r2SCAN + SOC predicts that Bi<sub>3</sub>In<sub>4</sub>S<sub>10</sub> in P-1 has a magnitude of the valence-band spin splitting of 0.00 meV, a linear spin-splitting coefficient for holes of 0.00 eV Å, a conduction-band spin splitting of 0.00 meV and a linear spin-splitting coefficient of the conduction band of 0.00 eV Å. r2SCAN predicts that BaMnRhAs<sub>2</sub> in I-4m2 has a bulk modulus B of 65 GPa. r2SCAN predicts that SrAgGa<sub>4</sub> in Cmcm has a reflectance at a wavelength of 450 nm of 70 %, a reflectance at a wavelength of 550 nm of 74 %, a reflectance at a wavelength of 633 nm of 73 % and a reflectance at a wavelength of 650 nm of 73 %. r2SCAN+rVV10 gives C<sub>18</sub>H<sub>28</sub>MnN<sub>6</sub>O<sub>2</sub>S<sub>2</sub> in P-1 a hull distance of 181 meV per atom, a cohesive energy of the solid of 4.53 eV/atom and a ρ of 1.45 g/cm^3. r2SCAN+rVV10 predicts that TaNb<sub>2</sub>Te<sub>2</sub>Se<sub>4</sub> in P3m1 has a formation enthalpy of -0.78 eV/atom. r2SCAN+U shifted to the HSE06 gap predicts that Ra2La2Mn4O11 in Cmmm has a real part of the refractive index for E ∥ a at 589 nm of 2.58, a RI at 589 nm (along b) of 2.44 and a n (E ∥ c, λ = 589 nm) of 2.62. r2SCAN predicts that CsBa2BiO5 in Immm has a hull distance of 0.0 meV per atom, a cohesive energy of the solid of 4.43 eV/atom, a ρ of 6.60 g/cm^3 and a formation energy per atom including spin-orbit coupling of -2.020 eV/atom. r2SCAN shifted to the HSE06 gap predicts that SrAm<sub>2</sub>(PO<sub>4</sub>)<sub>2</sub> in R-3m has a refractive index at 589 nm (E ⊥ c) of 2.12 and a n (E ∥ c, λ = 589 nm) of 2.00. r2SCAN+rVV10 gives Ag<sub>2</sub>CrTe<sub>4</sub> in Imma a mean Bader effective charge Q<sub>B</sub> of Ag of 0.13 e, a mean Bader effective charge Q<sub>B</sub> of Cr of 1.00 e and a mean Bader effective charge Q<sub>B</sub> of Te of -0.32 e. r2SCAN predicts that Rb<sub>2</sub>KRuO<sub>4</sub> in C2 has an electron effective mass m* of 9.20 m₀. r2SCAN predicts that K<sub>3</sub>AgF<sub>4</sub> in I4/mmm has an atomic volume of 17.7 Å³ per atom. r2SCAN gives EuRuGa in P4/nmm a density of states at the Fermi level of 1.11 per eV per atom. r2SCAN predicts that RbLiAmO<sub>3</sub> in Cmcm has a Li NQCC (absolute value) of 0.126 MHz and a maximum lithium nuclear quadrupole resonance (NQR) frequency of 0.067 MHz. r2SCAN+rVV10 gives Gd<sub>2</sub>CI<sub>2</sub> in P-3m1 a d<sub>NN</sub>(Gd–C) of 2.62 Å and a d<sub>NN</sub>(Gd–I) of 3.13 Å. HSE06 gives C<sub>6</sub>H<sub>5</sub>ClN<sub>2</sub>O in P2<sub>1</sub>/c a theoretical smallest direct band-gap energy E<sub>g</sub>,dir of 4.93 eV and a theoretical E<sub>g</sub> (with SOC) of 4.86 eV. r2SCAN gives Y<sub>3</sub>Ni<sub>4</sub>Ga<sub>4</sub> in I-43m a real part of the dielectric function at 633 nm of -3.2 and an imaginary part of the dielectric function at 633 nm of 22.